DFT results

The (001) surface of YNi2Si2 (I4/mmm) (no spin) was studied in r2SCAN meta-GGA, where its surface energy equals 1.89 J/m2.
Within RPBE, the ScNi4Zn(311) surface (F-43m) (nonmagnetic calculation) is found to have a surface energy of 1.68 J/m2.
Within r2SCAN meta-GGA, the Sr4In2N(101) surface (I41/amd) is found to have a surface energy of 0.60 J/m2.
the Cu16Cd7CoSn8Te16S16(001) surface (Fmm2) was studied in r²SCAN+rVV10, where its surface energy equals 0.65 J/m2.
Within r²SCAN+rVV10, the ordered In0.75Al0.25Sb(100) surface (P-43m) is found to have a surface energy of 0.71 J/m2.
Within r2SCAN meta-GGA, the Ti2Pd9Bi(001) surface (P4/mmm) is found to have a surface energy of 1.03 J/m2.
Within r2SCAN meta-GGA, the (110) surface of Hf3CdN (Pm-3m) is found to have a surface energy of 2.06 J/m2.
Within r2SCAN meta-GGA, the Mg7Zn16SnS24(10-1) surface (Pm) is found to have a surface energy of 0.44 J/m2.
Within r2SCAN meta-GGA, the TaMoB2(015) surface (Amm2) is found to have a surface energy of 3.31 J/m2.
Within r²SCAN+rVV10, the BaCuTe2(110) surface (P4/nmm) is found to have a surface energy of 0.45 J/m2.
Within r2SCAN meta-GGA, the Cu19Sn16(1-10) surface (P1) is found to have a surface energy of 0.89 J/m2.
Within r2SCAN meta-GGA, the Ho3TlN(210) surface (Pm-3m) is found to have a surface energy of 1.49 J/m2.
the Zr6Rh7Al16(210) surface (Fm-3m) was studied in r2SCAN meta-GGA, where its surface energy equals 2.03 J/m2.
Within r2SCAN meta-GGA, the (10-14) surface of dolomite-type SrSn(BO3)2 (R-3) is found to have a surface energy of 0.86 J/m2.
Within r2SCAN meta-GGA, the AlHf6N3(100) surface (P21/m) is found to have a surface energy of 1.81 J/m2.
Within r2SCAN meta-GGA, the MgZnGa(001) surface (C2/m) is found to have a surface energy of 0.85 J/m2.
The (100) surface of NdCu4Ag (F-43m) was studied in r2SCAN meta-GGA, where its surface energy equals 1.40 J/m2.
Within r2SCAN meta-GGA, the Mg4Zn12SeS15(10-11) surface (R3m) is found to have a surface energy of 0.55 J/m2.
Within r2SCAN meta-GGA, the Ba2CuHgO4(101) surface (P4/mmm) is found to have a surface energy of 0.67 J/m2.
the β-DyAl3(01-12) surface (R-3m) was studied in DFT (PBEsol), where its surface energy equals 1.37 J/m2.
the NbW8(110) surface (I4/mmm) was studied in r2SCAN meta-GGA, where its surface energy equals 3.36 J/m2.
the La5Si4(112) surface (P41212) was studied in r2SCAN meta-GGA, where its surface energy equals 1.00 J/m2.
The (210) surface of ZrWSi (Pnma) was studied in DFT (PBEsol), where its surface energy equals 2.44 J/m2.
the RbTlSe3(010) surface (P21/c) was studied in r2SCAN meta-GGA, where its surface energy equals 0.10 J/m2.
Within r2SCAN meta-GGA, the (20-25) surface of Mn6Fe7 (R3m) is found to have a surface energy of 2.25 J/m2.
the LaBiSe(101) surface (P4/nmm) was studied in r2SCAN meta-GGA, where its surface energy equals 0.54 J/m2.
the Ti3MoIr2(11-21) surface (P-3m1) was studied in r2SCAN meta-GGA, where its surface energy equals 3.05 J/m2.
Within r2SCAN meta-GGA, the CoIr2(110) surface (Immm) is found to have a surface energy of 2.29 J/m2.
Within r2SCAN meta-GGA, the Ta4NbGe3(211) surface (I4/mcm) is found to have a surface energy of 2.09 J/m2.
Within r2SCAN meta-GGA, the Tm13In2(11-2) surface (P-1) is found to have a surface energy of 1.08 J/m2.
the Ag2MgGeTe4(101) surface (I-42m) was studied in r2SCAN meta-GGA, where its surface energy equals 0.29 J/m2.
Within r²SCAN+rVV10, the (001) surface of NbSe3 (P21/m) is found to have a surface energy of 0.22 J/m2.